First-principles data

the reaction Zn(C2H5)* + RuF5* → Zn(C2H5)F* + RuF4* on Ru(0001) by harmonic transition-state theory on RPBE//rev-vdW-DF2 (remark: further bonds break past the saddle) => log10 of the forward rate constant in s⁻¹ (200 °C, per site at unit coverages) 9.1, log10 of the forward rate constant in s⁻¹ (300 °C, per site at unit coverages) 9.7, log10 of the forward rate constant in s⁻¹ (400 °C, per site at unit coverages) 10.1, log10 of the backward rate constant in s⁻¹ (300 °C, per site at unit coverages) 8.7
surface reaction CH3C(CH)N* + O* ⟶ CH2C(CH)N* + OH* on the Mo(111) slab by harmonic transition-state theory on RPBE//rev-vdW-DF2 => log10 of the forward rate constant in s⁻¹ (200 °C, per site at unit coverages) 1.7, log10 of the forward rate constant in s⁻¹ (300 °C, per site at unit coverages) 3.5, log10 of the forward rate constant in s⁻¹ (400 °C, per site at unit coverages) 4.9, log10 of the backward rate constant in s⁻¹ (300 °C, per site at unit coverages) 9.6